Calculated properties

gas-phase reaction NbF5(PH3) → NbF5 + PH3 by PBE0-D3(BJ) (remark: not checked against measurements) → BDE_298 48.4 kJ mol⁻¹, ΔS_rxn at 298 K and 1 bar 141 J/(mol K)
gas-phase reaction Sn(NHtBu)4 → Sn(NHtBu)3 + NHtBu by PBE0-D3(BJ) (remark: not checked against measurements) → BDE_298 254.4 kJ mol⁻¹, ΔS_rxn at 298 K and 1 bar 210 J/(mol K)
gas-phase reaction TaCl4(dmae) → TaCl4 + dmae, dmae: 2-dimethylaminoethoxo by r²SCAN-D4//PBE0-D3(BJ) (remark: not checked against measurements) → BDE_298 433.9 kJ mol⁻¹
the gas-phase reaction HfCl3(NEt2) → HfCl2(NEt2) + Cl by CCSD(T)//PBE0-D3(BJ) (remark: not checked against measurements) → BDE_298 512.5 kJ mol⁻¹
the gas-phase reaction SeCl(OH) → SeCl + OH by r²SCAN-D4//PBE0-D3(BJ) (remark: not checked against measurements) → BDE_298 265.6 kJ mol⁻¹
gas-phase reaction AsH2(nPr) → AsH2 + nPr by PBE0-D3(BJ) → BDE_298 250.5 kJ mol⁻¹, ΔS_rxn at 298 K and 1 bar 179 J/(mol K)
gas-phase reaction Cu(acac)(thf) → Cu(acac) + THF, acac: acetylacetonato, thf: tetrahydrofuran by ωB97M-V//PBE0-D3(BJ) (remark: this method missed its lab check) → BDE_298 81.3 kJ mol⁻¹, reaction free energy at 298 K and 1 bar 36 kJ mol⁻¹, reaction free energy at 500 K and 1 bar 2 kJ mol⁻¹, reaction free energy at 700 K and 1 bar -31 kJ mol⁻¹
the gas-phase reaction SiCl2(OiPr)2 → SiCl2(OiPr) + OiPr by PBE0-D3(BJ) (remark: not checked against measurements) → BDE_298 478.8 kJ mol⁻¹, ΔS_rxn at 298 K and 1 bar 211 J/(mol K)
gas-phase reaction SeCl(NHtBu) → SeCl + NHtBu by CCSD(T)//PBE0-D3(BJ) (remark: not checked against measurements) → BDE_298 250.6 kJ mol⁻¹
gas-phase reaction BCl2(OtBu) → BCl(OtBu) + Cl by r²SCAN-D4//PBE0-D3(BJ) (remark: not checked against measurements) → BDE_298 479.3 kJ mol⁻¹
the gas-phase reaction NbO(NH2)3 → NbO(NH2)2 + NH2 by ωB97M-V//PBE0-D3(BJ) (remark: not checked against measurements) → BDE_298 391.5 kJ mol⁻¹, reaction free energy at 298 K and 1 bar 345 kJ mol⁻¹, reaction free energy at 500 K and 1 bar 314 kJ mol⁻¹, reaction free energy at 700 K and 1 bar 284 kJ mol⁻¹
the gas-phase reaction SnMe3(OCH2CF3) → SnMe3 + OCH2CF3 by PBE0-D3(BJ) (remark: not checked against measurements) → BDE_298 345.7 kJ mol⁻¹, ΔS_rxn at 298 K and 1 bar 183 J/(mol K)
gas-phase reaction GaH(NMe2)2 → Ga(NMe2)2 + H by r²SCAN-D4//PBE0-D3(BJ) (remark: not checked against measurements) → BDE_298 328.5 kJ mol⁻¹
gas-phase reaction TiMe(NMe2)3 → Ti(NMe2)3 + Me by CCSD(T)//PBE0-D3(BJ) → BDE_298 283.1 kJ mol⁻¹
gas-phase reaction TeH(NCO) → TeH + NCO by CCSD(T)//PBE0-D3(BJ) (remark: not checked against measurements; spin-orbit coupling is treated only roughly) → BDE_298 234.2 kJ mol⁻¹
the gas-phase reaction TeMe(SiH3) → TeMe + SiH3 by PBE0-D3(BJ) (remark: spin-orbit coupling is treated only roughly) → BDE_298 252.4 kJ mol⁻¹, ΔS_rxn at 298 K and 1 bar 142 J/(mol K)